Computed values

LAK on r2SCAN geometries run on ZnO (P63mc) at a doping level of 2.6×10²¹ cm⁻³ (6.25% substitution of Zn by Tl), periodic charge-neutral doping, pristine r2SCAN lattice constants, SOC not included (remark: not checked against measurements) finished: shift of the valence band edge on doping (aligned at the host's cores) = 0.019 eV, spectral weight kept by the valence band edge = 87 %, share of the valence band edge on Tl = 0.3 %, shift of the conduction band edge on doping (aligned at the host's cores) = -0.736 eV, spectral weight kept by the conduction band edge = 78 %, share of the conduction band edge on Tl = 23 %
TASK on r2SCAN geometries run on Si-doped GaP (F-43m, 3.9×10²⁰ cm⁻³, 1.56% of Ga sites substituted), periodic charge-neutral doping, pristine r2SCAN lattice constants, SOC not included (remark: not checked against measurements) finished: shift of the valence band edge on doping (aligned at the host's cores) = -0.024 eV, spectral weight kept by the valence band edge = 99 %, share of the valence band edge on Si = 0.1 %, shift of the conduction band edge on doping (aligned at the host's cores) = -0.087 eV, spectral weight kept by the conduction band edge = 90 %, share of the conduction band edge on Si = 3.5 %
HSE06 on r2SCAN geometries run on Zn2SnO4 (P4122) with 12.5% Si substitution for Sn (1.5×10²¹ cm⁻³), periodic charge-neutral doping, pristine r2SCAN lattice constants, SOC not included (remark: not checked against measurements) finished: shift of the valence band edge on doping (aligned at the host's cores) = 0.046 eV, spectral weight kept by the valence band edge = 95 %, share of the valence band edge on Si = 0.0 %, shift of the conduction band edge on doping (aligned at the host's cores) = 0.034 eV, spectral weight kept by the conduction band edge = 99 %, share of the conduction band edge on Si = 1.3 %
TASK on r2SCAN geometries run on Na-doped ZnTe (F-43m, 5.6×10²⁰ cm⁻³, 3.12% of Zn sites substituted), periodic impurity array (q = 0), undoped r2SCAN+rVV10 latt. params., w/o SOC (remark: not checked against measurements) finished: shift of the valence band edge on doping (aligned at the host's cores) = 0.061 eV, spectral weight kept by the valence band edge = 95 %, share of the valence band edge on Na = 0.1 %, shift of the conduction band edge on doping (aligned at the host's cores) = 0.037 eV, spectral weight kept by the conduction band edge = 89 %, share of the conduction band edge on Na = 0.0 %
r²SCAN run on 4H-SiC (P63mc) at a substitutional Tl doping level of 7.6×10²⁰/cm³ (1.56% of C lattice sites), r2SCAN cell dimensions of the dopant-free crystal, periodic neutral dopants, h site 4-fold coordinated by Si, local point group 3m, spin-orbit effects excluded (remark: not checked against measurements; another form is close in energy, and other methods may prefer it) finished: shift of the valence band edge on doping (aligned at the host's cores) = -0.115 eV, spectral weight kept by the valence band edge = 86 %, share of the valence band edge on Tl = 0.6 %, spin splitting of the valence band edge (minority minus majority) = 0.010 eV, shift of the conduction band edge on doping (aligned at the host's cores) = 0.016 eV, spectral weight kept by the conduction band edge = 92 %
HSE06 on r2SCAN geometries run on Hg-doped InSb (F-43m, 4.5×10²⁰ cm⁻³, 3.12% of In sites substituted), periodic impurity array (q = 0), undoped r2SCAN+rVV10 latt. params., w/o SOC (remark: not checked against measurements) finished: shift of the valence band edge on doping (aligned at the host's cores) = 0.097 eV, spectral weight kept by the valence band edge = 97 %, share of the valence band edge on Hg = 1.7 %, shift of the conduction band edge on doping (aligned at the host's cores) = 0.033 eV, spectral weight kept by the conduction band edge = 100 %, share of the conduction band edge on Hg = 1.2 %
LAK on r2SCAN+rVV10 geometries run on Sb-doped 2H-MoTe2 (P63/mmc) with 2.08% of Te sites substituted (5.4×10²⁰ cm⁻³), layered bulk, periodic dopants (q = 0), undoped r2SCAN+rVV10 cell, w/o SOC (remark: not checked against measurements) finished: shift of the valence band edge on doping (aligned at the host's cores) = 0.086 eV, spectral weight kept by the valence band edge = 88 %, share of the valence band edge on Sb = 5.6 %, shift of the conduction band edge on doping (aligned at the host's cores) = 0.023 eV, spectral weight kept by the conduction band edge = 99 %, share of the conduction band edge on Sb = 0.4 %
r2SCAN on r2SCAN+rVV10 geometries run on I-doped 2H-WS2 (P63/mmc, 6.25% of S sites substituted, 2.3×10²¹ cm⁻³), layered bulk, periodic dopants (q = 0), undoped r2SCAN+rVV10 cell, w/o SOC (remark: not checked against measurements) finished: shift of the valence band edge on doping (aligned at the host's cores) = -0.009 eV, spectral weight kept by the valence band edge = 94 %, share of the valence band edge on I = 0.4 %, shift of the conduction band edge on doping (aligned at the host's cores) = -0.270 eV, spectral weight kept by the conduction band edge = 82 %, share of the conduction band edge on I = 6.0 %
HSE06 on r2SCAN geometries run on cubic SrTiO3 (Pm-3m) with Y on 12.5% of the Sr sites (2.1×10²¹ cm⁻³), periodic array of neutral dopants, at the undoped r2SCAN lattice, no spin-orbit coupling (remark: not checked against measurements; forms that distort the whole host were lower) finished: shift of the valence band edge on doping (aligned at the host's cores) = -0.107 eV, spectral weight kept by the valence band edge = 98 %, share of the valence band edge on Y = 0.3 %, shift of the conduction band edge on doping (aligned at the host's cores) = 0.041 eV, spectral weight kept by the conduction band edge = 99 %, share of the conduction band edge on Y = 1.3 %
r²SCAN run on GaSb (F-43m) with Be on 6.25% of the Ga sites (1.1×10²¹ cm⁻³), periodic array of neutral dopants, at the undoped r2SCAN+rVV10 lattice, no spin-orbit coupling (remark: not checked against measurements) finished: shift of the valence band edge on doping (aligned at the host's cores) = 0.074 eV, spectral weight kept by the valence band edge = 99 %, share of the valence band edge on Be = 1.0 %, shift of the conduction band edge on doping (aligned at the host's cores) = 0.160 eV, spectral weight kept by the conduction band edge = 96 %, share of the conduction band edge on Be = 1.4 %
TASK on r2SCAN geometries run on vanadium-doped SnO2 (space group P42/mnm) with 4.17% of the tin substituted (1.1×10²¹ dopant atoms/cm³), periodic charge-neutral doping, pristine r2SCAN lattice constants, SOC not included (remark: not checked against measurements) finished: shift of the valence band edge on doping (aligned at the host's cores) = 0.046 eV, spectral weight kept by the valence band edge = 98 %, share of the valence band edge on V = 0.0 %, spin splitting of the valence band edge (minority minus majority) = -0.024 eV, shift of the conduction band edge on doping (aligned at the host's cores) = 0.123 eV, spectral weight kept by the conduction band edge = 96 %
r²SCAN run on Si-doped InSb (F-43m, 2.3×10²⁰ cm⁻³, 1.56% of Sb sites substituted), periodic impurity array (q = 0), undoped r2SCAN+rVV10 latt. params., w/o SOC (remark: not checked against measurements) finished: shift of the valence band edge on doping (aligned at the host's cores) = 0.024 eV, spectral weight kept by the valence band edge = 99 %, share of the valence band edge on Si = 0.9 %, shift of the conduction band edge on doping (aligned at the host's cores) = 0.023 eV, spectral weight kept by the conduction band edge = 100 %, share of the conduction band edge on Si = 0.6 %
TASK on r2SCAN+rVV10 geometries run on As-doped 2H-MoS2 (P63/mmc) with 1.56% of S sites substituted (5.8×10²⁰ cm⁻³), layered bulk, periodic dopants (q = 0), undoped r2SCAN+rVV10 cell, w/o SOC (remark: not checked against measurements) finished: shift of the valence band edge on doping (aligned at the host's cores) = 0.063 eV, spectral weight kept by the valence band edge = 97 %, share of the valence band edge on As = 1.5 %, shift of the conduction band edge on doping (aligned at the host's cores) = 0.010 eV, spectral weight kept by the conduction band edge = 97 %, share of the conduction band edge on As = 0.2 %
TASK on r2SCAN geometries run on crystalline BAs (F-43m) containing 6.25 Ge_B impurities per hundred B sites (2.3×10²¹ cm⁻³), periodic charge-neutral doping, pristine r2SCAN lattice constants, SOC not included (remark: not checked against measurements) finished: shift of the valence band edge on doping (aligned at the host's cores) = -0.055 eV, spectral weight kept by the valence band edge = 98 %, share of the valence band edge on Ge = 3.9 %, shift of the conduction band edge on doping (aligned at the host's cores) = -0.231 eV, spectral weight kept by the conduction band edge = 94 %, share of the conduction band edge on Ge = 9.3 %
r²SCAN run on InP (F-43m) with F on 3.12% of the P sites (6.1×10²⁰ cm⁻³), periodic array of neutral dopants, at the undoped r2SCAN+rVV10 lattice, site symmetry mm2, no spin-orbit coupling (remark: not checked against measurements; another form is close in energy, and other methods may prefer it) finished: shift of the valence band edge on doping (aligned at the host's cores) = -0.066 eV, spectral weight kept by the valence band edge = 88 %, share of the valence band edge on F = 0.3 %, shift of the conduction band edge on doping (aligned at the host's cores) = 0.165 eV, spectral weight kept by the conduction band edge = 80 %, share of the conduction band edge on F = 0.2 %
LAK on r2SCAN+rVV10 geometries run on heavily Zn-doped γ-InSe (R3m), [Zn] = 1.1×10²¹ cm⁻³ (6.25% of In sites), layered bulk, q = 0 dopants in a periodic supercell, site adjacent to 3 Se and 1 In on the −z side of its layer, cell fixed at the host r2SCAN+rVV10 lattice, dopant site 3m, spin-orbit coupling not included (remark: not checked against measurements; another form is close in energy, and other methods may prefer it) finished: shift of the valence band edge on doping (aligned at the host's cores) = 0.182 eV, spectral weight kept by the valence band edge = 92 %, share of the valence band edge on Zn = 2.4 %, spin splitting of the valence band edge (minority minus majority) = 0.153 eV, shift of the conduction band edge on doping (aligned at the host's cores) = 0.088 eV, spectral weight kept by the conduction band edge = 96 %
LAK on r2SCAN+rVV10 geometries run on Te-doped 2H-WS2 (P63/mmc, 6.25% of S sites substituted, 2.3×10²¹ cm⁻³), layered bulk, periodic dopants (q = 0), undoped r2SCAN+rVV10 cell, w/o SOC (remark: not checked against measurements) finished: shift of the valence band edge on doping (aligned at the host's cores) = 0.053 eV, spectral weight kept by the valence band edge = 96 %, share of the valence band edge on Te = 1.4 %, shift of the conduction band edge on doping (aligned at the host's cores) = -0.053 eV, spectral weight kept by the conduction band edge = 94 %, share of the conduction band edge on Te = 4.2 %
TASK on r2SCAN geometries run on α-Ga2O3 in space group R-3c with Ge on 1.56% of its Ga sites, N(Ge) = 6.5×10²⁰ cm⁻³, periodic charge-neutral doping, pristine r2SCAN lattice constants, SOC not included (remark: not checked against measurements) finished: shift of the valence band edge on doping (aligned at the host's cores) = -0.019 eV, spectral weight kept by the valence band edge = 98 %, share of the valence band edge on Ge = 0.0 %, shift of the conduction band edge on doping (aligned at the host's cores) = -0.090 eV, spectral weight kept by the conduction band edge = 98 %, share of the conduction band edge on Ge = 2.3 %
LAK on r2SCAN geometries run on crystalline BP (F-43m) containing 3.12 Sn_B impurities per hundred B sites (1.3×10²¹ cm⁻³), periodic charge-neutral doping, pristine r2SCAN lattice constants, SOC not included (remark: not checked against measurements) finished: shift of the valence band edge on doping (aligned at the host's cores) = 0.040 eV, spectral weight kept by the valence band edge = 94 %, share of the valence band edge on Sn = 3.7 %, shift of the conduction band edge on doping (aligned at the host's cores) = -0.123 eV, spectral weight kept by the conduction band edge = 95 %, share of the conduction band edge on Sn = 5.1 %
LAK on r2SCAN geometries run on Ta-doped InGaZnO4 (R3m, 11.1% of Zn sites substituted, 1.4×10²¹ cm⁻³), layered Ga/Zn ordering, periodically repeated neutral impurities of Cs symmetry, r2SCAN lattice of the pure host crystal, spin-orbit coupling not included (remark: not checked against measurements; another form is close in energy, and other methods may prefer it) finished: shift of the valence band edge on doping (aligned at the host's cores) = -0.202 eV, spectral weight kept by the valence band edge = 65 %, share of the valence band edge on Ta = 0.3 %, spin splitting of the valence band edge (minority minus majority) = 0.003 eV, shift of the conduction band edge on doping (aligned at the host's cores) = -0.058 eV, spectral weight kept by the conduction band edge = 99 %
TASK on r2SCAN geometries run on wurtzite CdS (P6₃mc) in which 1.39% of the Cd sites hold Al, a dopant density of 2.8×10²⁰ cm⁻³, periodic impurity array (q = 0), undoped r2SCAN+rVV10 latt. params., w/o SOC (remark: not checked against measurements) finished: shift of the valence band edge on doping (aligned at the host's cores) = -0.027 eV, spectral weight kept by the valence band edge = 97 %, share of the valence band edge on Al = 0.0 %, shift of the conduction band edge on doping (aligned at the host's cores) = -0.046 eV, spectral weight kept by the conduction band edge = 99 %, share of the conduction band edge on Al = 0.4 %
TASK on r2SCAN geometries run on As-doped ZnTe (F-43m, 5.6×10²⁰ cm⁻³, 3.12% of Te sites substituted), periodic impurity array (q = 0), undoped r2SCAN+rVV10 latt. params., w/o SOC (remark: not checked against measurements) finished: shift of the valence band edge on doping (aligned at the host's cores) = 0.068 eV, spectral weight kept by the valence band edge = 97 %, share of the valence band edge on As = 4.2 %, shift of the conduction band edge on doping (aligned at the host's cores) = -0.002 eV, spectral weight kept by the conduction band edge = 99 %, share of the conduction band edge on As = 1.8 %
LAK on r2SCAN geometries run on InSb (F-43m) with Mg on 3.12% of the In sites (4.5×10²⁰ cm⁻³), periodic array of neutral dopants, at the undoped r2SCAN+rVV10 lattice, no spin-orbit coupling (remark: not checked against measurements) finished: shift of the valence band edge on doping (aligned at the host's cores) = 0.031 eV, spectral weight kept by the valence band edge = 99 %, share of the valence band edge on Mg = 0.2 %, shift of the conduction band edge on doping (aligned at the host's cores) = 0.085 eV, spectral weight kept by the conduction band edge = 96 %, share of the conduction band edge on Mg = 0.3 %
r²SCAN run on In2O3 (cubic, Ia-3) with a substitutional Te content of 9.5×10²⁰/cm³ (3.12% of In lattice sites), neutral dopant in a periodic supercell, site coordinated by 6 O, undoped r2SCAN lattice parameters, site symmetry 3, without SOC (remark: not checked against measurements; another form is close in energy, and other methods may prefer it) finished: shift of the valence band edge on doping (aligned at the host's cores) = -0.043 eV, spectral weight kept by the valence band edge = 92 %, share of the valence band edge on Te = 0.2 %, shift of the conduction band edge on doping (aligned at the host's cores) = 0.417 eV, spectral weight kept by the conduction band edge = 61 %, share of the conduction band edge on Te = 9.3 %